| Compound | Space group | System | Functional | Remark | Result |
|---|---|---|---|---|---|
| wurtzite Al<sub>0.67</sub>Sc<sub>0.33</sub>N doped with Ca on 12.5% of cation sites and charge-compensated by vacancies on 4.17% of the N sites | - | relaxed lattice parameters and positions (zero stress), one Al<sub>26</sub>Sc<sub>16</sub>Ca<sub>6</sub>N<sub>46</sub> SQS, no configurational averaging | r2SCAN+rVV10 | the same calculation in HSE06 missed its lab check | computed band gap (counting any defect levels) 2.0 eV |
| VN | P-6m2 | Al migration by the vacancy mechanism, on V's site, paired with a vacancy of V, rich limits set by the pure elements or spontaneous vacancies, ignoring other compounds | PBEsol on r2SCAN geometries | the same calculation in r2SCAN missed its lab check; a structure wasn't relaxed in its final electronic state; diffusion in real samples may be far faster | activation energy of diffusion with equilibrium vacancies, V-rich 7.01 eV; activation energy of diffusion with equilibrium vacancies, N-rich 4.25 eV |
| ReO<sub>2</sub> + Br⁻ channel of DEA to gaseous ReO<sub>2</sub>Br | - | - | ωB97M-V//ωB97X-D3(BJ) | not checked against measurements | thermodynamic threshold energy at 0 K 0.84 eV |
| gas-phase reaction SiCl(CH3)3 + SiH(NH2)3 → SiH(CH3)3 + SiCl(NH2)3 | - | second reactant: a molecular model of a hydride on nitride; surface modeled: silicon nitride | ωB97M-V//ωB97X-D3(BJ) | not checked against measurements | enthalpy of activation at 298 K (singlet pathway, from separated reactants) 141.2 kJ/mol |
| a single Mo adatom on W(110) with Bi in a quarter of its top layer | - | - | r2SCAN+rVV10 | the adatom is metastable, as it's lower once it enters or rearranges the surface; the added element's arrangement is assumed | adatom–W bond length (shortest) at the most stable site 2.43 Å; adsorption height at the most stable site, measured from the clean surface's topmost atom 0.70 Å; Bader charge at the most stable site -0.10 e; abs(μ<sub>spin</sub>) on the adatom (Hirshfeld, lowest site) 0.00 Bohr magnetons |
| polar orthorhombic (Pca21) HfO2 with In on 6.25% of the cation sites and Nb on 6.25% of the cation sites | - | stress-free, one quasi-random Hf28In2Nb2O64 cell | DFT-HSE06 | - | mean static dielectric constant at fixed strain 21.9; ε<sub>aa</sub>(0) at fixed strain, a being the long axis 19.1; static dielectric constant along b at fixed strain 23.9; clamped static relative permittivity along the polar axis c 22.7 |
| substitutional defect Co_S in an unsupported 2H-MoS<sub>2</sub> sheet one monolayer thick | - | - | r2SCAN+rVV10 | such values missed their lab check | donor level (1+/0) above E<sub>v</sub> 0.46 eV; donor level (1+/0) below E<sub>c</sub> 1.30 eV; charge-state transition energy E(+1/0) on the absolute vacuum scale -5.70 eV; acceptor level (0/1−) above E<sub>v</sub> 1.72 eV; acceptor level (0/1−) below E<sub>c</sub> 0.05 eV; charge-state transition energy E(0/-1) on the absolute vacuum scale -4.44 eV |
| clean AlN(10-10) | - | O atom (bonded to Mo, and to Al of the surface) of intact adsorbed MoO2Cl2, at a coverage of 1.08/nm² | r2SCAN ΔSCF on r2SCAN+rVV10 geometries | not checked against measurements; partly dissociated, with a bond stretched by over 18%; at best metastable, as a reacted form is lower; less sure, as electrons probably drifted into a level that the hole pulls down | O 1s CLS vs. Mo-bonded O in gas-phase MoO<sub>2</sub>Cl<sub>2</sub> -2.16 eV; final-state effect on the O 1s core-electron binding energy shift from O bonded to Mo in gaseous MoO<sub>2</sub>Cl<sub>2</sub> -1.42 eV |
| chlorine substituting for oxygen in amorphous In<sub>2</sub>O<sub>3</sub> | - | on the site of a host O formerly bound to In (2.06 Å), In (2.13 Å), In (2.21 Å) and In (2.44 Å) | HISS | a learned potential made the glass; not checked against measurements; one site in one model | incorporation energy of ½Cl<sub>2</sub> into the O vacancy (initial charge 0, final charge +1, Fermi energy at the CBM, negative if exothermic) -1.85 eV |
| intermediate in the gas-phase formation of TaHBr<sub>4</sub> and Al(CH<sub>3</sub>)<sub>2</sub>Br from TaBr<sub>5</sub> and AlH(CH<sub>3</sub>)<sub>2</sub> via ligand exchange | - | S = 0, new bonds formed and old bonds not yet broken | PW6B95-D3(BJ)//ωB97X-D3(BJ) | not checked against measurements | 298 K enthalpy referenced to the isolated reactants -145.9 kJ/mol |
| wurtzite beryllium monoxide | - | Si dopant on a Be site (Si<sub>Be</sub>) | G0W0 from r2SCAN + r2SCAN relaxation energies | an unsure finite-size correction; a charge may not be stable; the host's gap may be too narrow; not converged with the cell's size; not checked against measurements | triple acceptor level (2−/3−) above E<sub>v</sub> 9.55 eV |
| amorphous InGaZnO4 (cooled at 270 K/ps) | - | O atom (bonded to 3 In and 1 Ga; 3.64 Å from the defect) at an O vacancy (charge +2; the missing O was bonded to 1 In, 1 Ga and 1 Zn; nearest metals Zn at 2.1 Å, In at 2.5 Å, Ga at 3.0 Å, Ga at 3.1 Å and Ga at 3.5 Å) | LAK on r2SCAN geometries | such values missed their lab check; a learned potential made the glass | C_Q(¹⁷O) 2.67 MHz |
| layered hexagonal (held flat) Al0.67Sc0.33N with B on 12.5% of the cation sites | - | stress-free, one quasi-random Al26Sc16B6N48 cell | DFT (LDA) | the same calculation in HSE06 missed its lab check | computed band gap (counting any defect levels) 1.5 eV |
| tungsten silicide | I4/mmm | structure type C11b, tensile axis [100], superposed hydrostatic tension held at 2 GPa, other stresses relaxed, hydrostatic state taken as zero stress and strain | DFT-r2SCAN | past the first instability in r2SCAN | volume change at 15% tensile strain 9.5 %; volume change at 15.6% tensile strain 9.7 %; volume change at 16.2% tensile strain 9.9 %; volume change at 16.9% tensile strain 9.9 %; volume change at 17.5% tensile strain 9.8 % |
| amorphous SiO2 with 4.1 OH per nm² | - | MoO2Cl2 adsorbed on a full inhibitor layer of butyltrihydroxysilane (bound by Si(nBu)(OH)3 + H* → SiC4H11O2* + H2O; 2.8 per nm²), less one molecule per cell,, 1.45 nm² cell | ωB97M-V//r2SCAN+rVV10 | not checked against measurements; one patch of a glass that a learned potential made; the slab has a lower form | energy change on adsorption of the intact molecule (negative if bound) -1.05 eV |
| Ni3Te2 | P21/m | r2SCAN structure, axes b < a < c | HSE06 + Boltzmann transport with a constant mean free path | the same calculation in r2SCAN missed its lab check; a component's sign depends on the scattering that is assumed | directionally averaged low-field Hall coefficient R<sub>0</sub> at T = 295 K 1.31 ×10⁻¹⁰ m³/C |
| the aqueous half-reaction [Pd(OH)5(H2O)]⁻ + 2 H⁺ + 2 e⁻ ⇌ [Pd(OH)3(H2O)]⁻ + 2 H2O | - | - | ωB97M-V/C-PCM//B3LYP-D4 with no outer waters | the same calculation in ωB97M-V/SMD missed its lab check | standard reduction potential vs. SHE 1.49 V |
| formation of WO(N(CH<sub>3</sub>)<sub>2</sub>)Cl<sub>3</sub> and SiH<sub>3</sub>Cl from WOCl<sub>4</sub> and SiH<sub>3</sub>N(CH<sub>3</sub>)<sub>2</sub> by gas-phase ligand exchange | - | - | PBE0-D3(BJ)//ωB97X-D3(BJ) | not checked against measurements | enthalpy of activation at 298 K (singlet pathway, from separated reactants) 14.5 kJ/mol |
| C interstitial at the asymmetric Σ75 (3 -4 0)/(2 -11 10) grain boundary in bcc Mo (52.2°) | - | site no. 118 of 140 in order of increasing energy from a machine-learning potential, 0.67 solutes per nm² | DFT-PBEsol | not checked against measurements | segregation energy relative to the most stable bulk Mo site (negative = bound) -0.21 eV |
| gold | Fm-3m | substitutional Nb (Nb<sub>Au</sub>) | DFT-PBEsol | this method missed its lab check | isotropic elastic dipole (positive for lattice expansion) 0.7 eV |
| amorphous In-Ga-Zn oxide (In:Ga:Zn = 1:1:2) | - | Ga atom (bonded to 4 O at 1.82 to 1.86 Å), defect-free, quenched sample 1 | DFT-r2SCAN | such values missed their lab check; a learned potential made the glass | ⁷¹Ga QCC (C_Q) 11.4 MHz; EFG asymmetry parameter η 0.56 |
| N substituting for one Ru atom at a depth of 4.2 Å in Ru(0001) | - | N moves off-site on relaxation | rev-vdW-DF2 | this method missed its lab check on pure metals | formation energy of substitutional N at the Ru site relative to NH<sub>3</sub>(g) − 3/2 H<sub>2</sub>(g) and Ru(s) 4.09 eV |
| amorphous In-Ga-Zn oxide (In:Ga:Zn = 2:1:2) | - | O atom (bonded to 3 In; 3.09 Å from the defect) at an O vacancy holding two H (charge +2; as one H on metal and a hydroxyl; the missing O was bonded to 2 In and 2 Zn; nearest metals In at 2.2 Å, In at 2.6 Å, Zn at 2.7 Å, Zn at 3.0 Å and In at 3.8 Å) | LAK on r2SCAN geometries | such values missed their lab check; a learned potential made the glass; the structure isn't a minimum in HSE06; the sign means little, as η is near 1 | C_Q(¹⁷O) -3.71 MHz |
| SiMe3(NEt2) adsorbed on hydroxylated α-Al2O3(0001), with 15.3 bridging OH per nm² | - | non-dissociative adsorption, θ = 0.73 nm⁻² | r2SCAN+rVV10 | not checked against measurements | E<sub>slab</sub>+ads − E<sub>slab</sub> − E<sub>ads</sub>,free -0.81 eV |